First-principles data

- gas-phase dissociative ionization e⁻ + Ga(NMe3) → Ga + NMe3⁺ + 2 e⁻: PBE0-D3(BJ)//ωB97X-D3(BJ) (remark: not checked against measurements) thermochemical onset at 0 K 8.11 eV